First-principles data

| Compound | Symmetry | Case | Method | Remark | Result |
|---|---|---|---|---|---|
| low-density amorphous InGaZnO<sub>4</sub> (4.75 g/cm³) | - | O atom (bonded to 1 In and 3 Zn; 3.09 Å from the defect) at interstitial H (charge -1; as H on metal; nearest metals In at 1.9 Å, In at 1.9 Å, Ga at 3.2 Å, Ga at 3.2 Å and Zn at 3.3 Å) | HSE06 on r²SCAN geometries | such values missed their lab check; a learned potential made the glass; usually not the lowest form at this charge; includes a lasting rearrangement of the glass | oxygen-17 quadrupolar coupling C_Q 2.96 MHz |
| decomposition of surface-bound CHCO to surface-bound CHC and oxygen adatom on Ru(10-15) | - | - | harmonic transition-state theory on RPBE//rev-vdW-DF2 | - | log10(k<sub>f</sub>/s⁻¹) at 200 °C 4.9; log10(k<sub>f</sub>/s⁻¹) at 300 °C 6.3; log10(k<sub>f</sub>/s⁻¹) at 400 °C 7.3; log₁₀(k_−1/s⁻¹), reverse step, per site with θ = 1 for each reacting adsorbate, T = 300 °C -4.9 |
| substrate-free film of 6 cation layers cut parallel to (0001) from a wurtzite-type GaN crystal (P63mc) | - | 2×2 lateral cell of 35 Å², positive face decorated with OH⁻ and negative face with H⁺, 3 per face per cell | PBEsol on r²SCAN+rVV10 geometries | not checked against measurements | surface formation energy (mean of both faces, relative to the crystal and free H2O at 0 K) 0.2 J m⁻²; energy above the bulk hexagonal wurtzite phase (P63mc) plus free H<sub>2</sub>O at 0 K 35.8 meV per cation; reaction energy ΔE per +/− charge pair deposited on the surfaces of the adsorbate-free slab, with H<sub>2</sub>O as reactant (negative if downhill) -4.223 eV |
| hcp Co | - | Sn–vacancy pair (SnCo–VCo), at the global minimum of its migration energy profile | GGA-PBEsol | a rival form or path lies close; the same calculation in RPBE missed its lab check | relaxation volume 4.1 Å3 |
| tetragonal HfO<sub>2</sub>:In,Ta (P42/nmc, 12.5% In and 12.5% Ta relative to all cations) | - | zero pressure, one Hf<sub>24</sub>In<sub>4</sub>Ta<sub>4</sub>O<sub>64</sub> SQS | DFT-LDA | not checked against measurements; the tetragonal cell is distorted, and is tetragonal only on average | mean high-frequency relative permittivity 5.25 |
| P42/nmc tetragonal ZrO<sub>2</sub>, Be on 3.12% of cation sites, compensating O vacancies on 1.56% of O sites | - | on a (001) polar-phase template at +2% epitaxial strain, in its own energetically favored orientation, one Zr<sub>31</sub>BeO<sub>63</sub> quasirandom configuration | DFT-LDA | not checked against measurements; the tetragonal cell is distorted, and is tetragonal only on average | shortest lattice parameter of the pseudocubic cell 5.003 angstrom; intermediate pseudo-cubic cell parameter 5.135 angstrom; longest pseudocubic lattice constant 5.312 angstrom |
| atomic F adsorbed on α-quartz SiO2(0001) with 9.7 geminal silanols per nm² | - | at an adsorbate coverage of 0.70 per square nanometre | RPBE-D3//r²SCAN+rVV10 | the same calculation in r2SCAN+rVV10 missed its lab check; a bond of the surface opens | adsorption energy, defined as E(adsorbate/surface) − E(surface) − E(free adsorbate) -0.90 eV; adsorption energy with respect to 1/2 F<sub>2</sub>(g) 0.08 eV |
| amorphous multicomponent oxide with In, Ga and Zn cations in a mole ratio of 2:2:1 | - | O atom (bonded to 2 In and 1 Ga; 3.74 Å from the defect) at interstitial H (charge +1; as a hydroxyl; nearest metals Ga at 2.4 Å, In at 2.5 Å, Ga at 2.7 Å, Ga at 2.8 Å and In at 3.2 Å) | LAK on r²SCAN geometries | such values missed their lab check; a learned potential made the glass | oxygen-17 quadrupolar coupling C_Q 3.31 MHz |
| substrate-free ZrO<sub>2</sub> film with a thickness of 5 cation layers, cut parallel to the (111) plane of the polar Pca21 crystal | - | polar c axis, coverage of 4 HF per 46 Å² on each face | r²SCAN+rVV10 | not checked against measurements | average cation Bader charge in cation layer 1 (counted from the positive polar surface) 2.71 e; average cation Bader charge in cation layer 2 (counted from the positive polar surface) 2.69 e; average cation Bader charge in cation layer 3 (counted from the positive polar surface) 2.68 e; average cation Bader charge in cation layer 4 (counted from the positive polar surface) 2.68 e; average cation Bader charge in cation layer 5 (counted from the positive polar surface) 2.73 e |
| gaseous W(NO) | - | name: nitrosyltungsten | B2GP-PLYP-D3(BJ)//ωB97X-D3(BJ) | the doublet is spin-contaminated, so the true gap may differ much; a ground state's spin is unsure | doublet–quartet electronic energy gap (E<sub>D</sub> − E<sub>Q</sub>) 0.08 eV |
| S substituting for Sc at the Σ3 (112)[1-10] symmetric tilt grain boundary in L12 Al3Sc | - | number of solute atoms per unit GB area = 0.61 nm⁻² | LAK + Landauer transport | the same calculation in r2SCAN missed its lab check on pure metals' clean boundaries; may not be converged | added area-specific resistance vs. the undoped boundary 0.070 fΩ m²; specific resistance 1.84 fΩ m²; 1 − T̄ (T̄ = mean electron transmission probability) 50.9 %; Landauer conductance divided by cross-sectional area 0.2760 ×10¹⁵ S/m² |
| bare TiN(100) slab | - | reaction [C4H9S]* + Ru(chd)(CO)3 → [C4H9S]Ru(chd)(CO)2* + CO (Ru(chd)(CO)3 = tricarbonyl(1,3-cyclohexadiene)ruthenium) at a full inhibitor layer of butanethiol (bound by BuSH → C4H9S* + ½ H2; 5.6 per nm²), less one molecule per cell,, A = 1.78 nm² per cell | rev-vdW-DF2//r²SCAN+rVV10 | not checked against measurements; other bonds change too; the reference layer relaxed to a lower form | final-state energy with products adsorbed, relative to reactants at infinite separation 1.35 eV; overall energy change of reaction from isolated reactants to isolated products 1.36 eV |
| Na adatom on a free-standing 1T-ZrS<sub>2</sub> monolayer with a nearest-neighbour S divacancy across the layer, one vacancy in the top and one in the bottom face | - | - | rev-vdW-DF2 on r²SCAN+rVV10 geometries | the same calculation in r2SCAN+rVV10 missed its lab check; the empty opening is metastable; a site away from the opening is lower | −ΔE<sub>ads</sub> at the most stable site, relative to the free atom 2.39 eV; energy change from an adatom on the pristine sheet to the most stable site 0.06 eV |
| zincblende Ge<sub>0.5</sub>Si<sub>0.5</sub> | F-43m | Pt on the Si site (PtSi), ordered cell, neutral defect | r²SCAN + T-matrix | not checked against measurements; rough, as its electronic state depends on the k-points; the real, disordered material conducts heat much less well; rough, as an atom is too loosely held to be harmonic | resonance frequency for phonon scattering 0.42 THz |
| monoclinic HfO2 | P21/c | interstitial Hf, net spin 1 μB at charge +3 and 0 μB at charge +2 | r²SCAN | - | mass-weighted atomic displacement between the relaxed +3 and +2 charge states 3.01 amu^½ Å; largest atomic displacement between the +3 and +2 charge states 0.14 angstrom |
| isolated neutral Al–Tl atom pair | - | state: lowest found, energy reference: free atoms | scalar-relativistic MP2 | not checked against measurements | V(r = 0.6 Å) 872.8 eV; V(r = 0.7 Å) 525.5 eV; V(r = 0.8 Å) 332.7 eV; V(r = 0.9 Å) 212.2 eV |
| B4C | Cm | interstitial Si | DD-RSH-CAM | - | nearest-neighbor Si-C distance (charge state +4) 1.83 angstrom; nearest-neighbor Si-C distance (charge state +2) 1.91 angstrom; nearest-neighbor Si-B distance (charge state -1) 1.83 angstrom |
| P42/nmc tetragonal Hf<sub>0.5</sub>Zr<sub>0.5</sub>O<sub>2</sub>, Ba on 9.38% of cation sites, compensating O vacancies on 4.69% of O sites | - | zero pressure, one Zr<sub>15</sub>Hf<sub>14</sub>Ba<sub>3</sub>O<sub>61</sub> SQS | r²SCAN+rVV10 | this method missed its lab check; a more distorted form of the stress-free polar phase is lower; the tetragonal cell is distorted, and is tetragonal only on average | relative energy (polar Pca2_1 phase = 0) -42.9 meV per formula unit |
| CF2 adsorbed on amorphous Al2O3 with 7.2 OH per nm² | - | coverage 0.90 per nm², intact | rev-vdW-DF2//r²SCAN+rVV10 | not checked against measurements; one small patch, and a learned potential made the glass; the surface is metastable, as it has a lower form; at best metastable, as a reacted form is lower in r2SCAN+rVV10; a bond of the surface opens | adsorption energy, defined as E(adsorbate/surface) − E(surface) − E(free adsorbate) -1.16 eV |
| water attack on cluster-modeled InAs (In(OH)<sub>2</sub>(H<sub>2</sub>O)-AsH<sub>2</sub>) with In-As bond rupture in aqueous solution | - | microsolvated by 3 additional waters, hydrolysis in pure water | LC-ωPBE-D3(BJ)/SMD//B3LYP-D4 | this method missed its lab check; the metal has fewer neighbors than in many solids, so may react far more easily than its film; the metal may hold too few waters; ωB97M-V's barriers on metals are below measured ones | Δ‡G at 25 °C (greatest increase from the reactants or any preceding local minimum) 79.5 kJ/mol; log10 k (Eyring, per bond, k in s⁻¹, 25 °C, pure water) -1.1 |
| the gas-phase dissociation ReO2(NH2) → ReO(NH2) + O | - | - | r²SCAN-D4//ωB97X-D3(BJ) | not checked against measurements | bond dissociation energy at 0 K 7.47 eV |
| ion-pair production in the gas phase (e + Mo(C6H6)(CO)2 → C6H6⁺ + Mo(CO)2⁻ + e) | - | - | r²SCAN-D4//ωB97X-D3(BJ) | not checked against measurements | thermochemical onset at 0 K 10.46 eV |
| Ir(111), with a quarter layer of O in fcc hollows (2×2) | - | surface Ir atom (bonded to 9 Ir, and to F of the adsorbate; 1.2 Å below the adsorbate-free surface's top heavy atom; one of 2 alike) beside intact adsorbed WF6, coverage 0.98 per nm² | PBEsol ΔSCF on r²SCAN+rVV10 geometries | its lab check passed, but had no case like this; partly dissociated, with a bond stretched by over 18%; a bond of the surface opens | binding energy E<sub>b</sub> of the iridium 4f7/2 level with respect to the Fermi energy after calibration to one experimental line 60.64 eV; Ir 4f7/2 BE shift from the substrate signal -0.16 eV |
| B2 NiAl | Pm-3m | Cd on the Ni site (CdNi) | r²SCAN | not checked against measurements | isotropic elastic dipole (positive for lattice expansion) 12.7 eV |
| Ti substituting for Si at the metastable form of the coincidence interface of C54 TiSi2(001) with N-terminated wurtzite AlN(000-1) | - | one antisite atom per 0.79 nm², matched at 4:9 surface cells, rotated by 0.1°, AlN strained by 2.5% and 1.9%, with a the shortest axis and c the longest | GGA-PBEsol | not checked against measurements; an idealized interface, with no sites tried inside the AlN; the clean interface may be only metastable | lowest segregation energy, referenced to a substitutional site in bulk TiSi<sub>2</sub> (negative values favour segregation) -1.82 eV |
| bare W(110) slab | - | reaction AlMe2(OiPr) → AlC4H10O* + CH3* (AlMe2(OiPr) = isopropoxodimethylaluminium) at a full inhibitor layer of (dimethylamino)trimethylsilane (bound by SiMe3(NMe2) → SiC5H14N* + ½ H2; 2.0 per nm²), A = 1.48 nm² per cell | rev-vdW-DF2//r²SCAN+rVV10 | not checked against measurements; other bonds change too | final-state energy with products adsorbed, relative to reactants at infinite separation -1.31 eV |
| clean Si(001)-(2×1) with one subsurface P atom just below the reaction site | - | reaction PH3(g) → PH2* + H* (dissociative adsorption) at the two atoms of one dimer (bare Si and bare Si), A = 2.36 nm² per surface cell | HSE06-D3(BJ)//r²SCAN+rVV10 | r2SCAN+rVV10 missed its lab check on barriers; its electronic state is in doubt; the adsorbed state is at another site | activation barrier from the adsorbed state 0.71 eV |
| Ge (Fd-3m) with Sn on 3.12% of the Ge sites (1.4×10²¹ cm⁻³) | - | periodic array of neutral dopants, at the undoped r2SCAN lattice | r²SCAN | - | average relative lattice constant change expected on relaxing the supercell 0.502 %; dopant lattice expansion coefficient β = (Δa/a)/N 3.67 Å3 |
| O_Ti defect 0.2 Å beneath the Si/Ti-terminated (0001) surface of Ti<sub>5</sub>Si<sub>3</sub> | - | O shifts off the site during geometry optimization | RPBE on rescaled rev-vdW-DF2 geometries | the same calculation in rev-vdW-DF2 missed its lab check on pure metals | O_Ti defect formation energy with chemical potentials from gas-phase H<sub>2</sub>O minus H<sub>2</sub> for O and the elemental solid for Ti -0.86 eV |
| uncovered Cu(111) surface | - | reaction F* + H* → HF (ligand's removal by adsorbed hydrogen; following HF → F* + H*), A = 0.88 nm² per surface cell | RPBE//r²SCAN+rVV10 | not checked against measurements | overall reaction energy, products separated -0.17 eV; reaction energy with products still adsorbed -0.16 eV; E<sub>des</sub> (product) -0.01 eV |
| a-SiO<sub>2</sub>/a-InGaZnO<sub>4</sub> stack (model 2) | - | In atom (bonded to 4 O at 2.12 to 2.36 Å and 1 Si at 2.65 Å; 1.9 Å from the defect's centre; 1.1 Å into the amorphous InGaZnO4 from the interface) at an O vacancy (charge 0; 0.4 Å into the amorphous SiO2 from the interface) in a stack | PBEsol ΔSCF on HSE06 geometries | atoms' shifts narrowly missed their lab check; one small model of the interface; includes a wider rearrangement of the stack | ΔBE (In 3d, same atom, with defect minus without) -0.21 eV; ΔE<sub>B</sub>^initial(In 3d) vs. the same atom without the defect 0.05 eV; ΔE<sub>B</sub>^final(In 3d), screening term only, vs. the same atom without the defect -0.26 eV |
| P21/c ZrO<sub>2</sub> with 6.25% of the cations replaced by Ge | - | on a (001) polar-phase template at +2% epitaxial strain, in its own energetically favored orientation, one Zr<sub>30</sub>Ge<sub>2</sub>O<sub>64</sub> quasirandom configuration | HSE06 on r²SCAN+rVV10 geometries | not checked against measurements | film energy relative to the polar orthorhombic phase (Pca2_1) film -81.6 meV per formula unit |